## NiTi2N3 [C2/m]
r²SCAN results
maximum magnetic moment on an individual atom: 0.87 μ_B
net magnetization: 0.00 T
E(lowest non-FM order) − E(FM): -4 meV per magnetic atom

## ScRu2 [Fd-3m]
r²SCAN results
remark: the magnetic order is undecided
maximum magnetic moment on an individual atom: 0.20 μ_B
net magnetization: 0.07 T
absolute spin polarisation at the Fermi level: 40 %
E(lowest non-FM order) − E(FM): 3 meV per magnetic atom

## Ba4FeO5 [P1]
r2SCAN+U results
remark: the magnetic order is undecided
maximum magnetic moment on an individual atom: 3.20 μ_B
net magnetization: 0.00 T
E(lowest non-FM order) − E(FM): 0.0 meV per magnetic atom

## NiGa2S4 [P-3m1]
r2SCAN+rVV10 results
maximum magnetic moment on an individual atom: 1.41 μ_B
net magnetization: 0.00 T
E(lowest non-FM order) − E(FM): -10 meV per magnetic atom

## Li2NiAl2O5 [Cm]
r²SCAN results
maximum magnetic moment on an individual atom: 1.62 μ_B
E(lowest non-FM order) − E(FM): 0.0 meV per magnetic atom

## Sr2InWO6 [P21/c]
r2SCAN+U results
maximum magnetic moment on an individual atom: 0.43 μ_B
net magnetization: 0.09 T
E(lowest non-FM order) − E(FM): 1 meV per magnetic atom

## NaGeVO4 [Pnma]
r2SCAN+U results
maximum magnetic moment on an individual atom: 1.54 μ_B
net magnetization: 0.00 T
E(lowest non-FM order) − E(FM): -3 meV per magnetic atom

## CuNi3O4 [I4/mmm]
r²SCAN results
maximum magnetic moment on an individual atom: 1.57 μ_B
net magnetization: 0.00 T
E(lowest non-FM order) − E(FM): -135 meV per magnetic atom

## MnTe2 [R-3m]
r2SCAN+rVV10 results
maximum magnetic moment on an individual atom: 3.66 μ_B
net magnetization: 0.42 T
absolute spin polarisation at the Fermi level: 63 %
E(lowest non-FM order) − E(FM): 13 meV per magnetic atom
experiment: MnTe2 (pyrite, Pa-3): ordered moment = 5 μB (for Mn)

## Na2FeO4 [Fd-3m]
r²SCAN results
maximum magnetic moment on an individual atom: 1.22 μ_B
net magnetization: 0.00 T
E(lowest non-FM order) − E(FM): -42 meV per magnetic atom

## Sr4FeO5 [P21/m]
r2SCAN+U results
maximum magnetic moment on an individual atom: 3.30 μ_B
net magnetization: 0.00 T
E(lowest non-FM order) − E(FM): -71 meV per magnetic atom

## CaCu6O8 [Fm-3m]
r²SCAN results
maximum magnetic moment on an individual atom: 0.37 μ_B
net magnetization: 0.05 T
absolute spin polarisation at the Fermi level: 1 %
E(lowest non-FM order) − E(FM): -8.5 meV per magnetic atom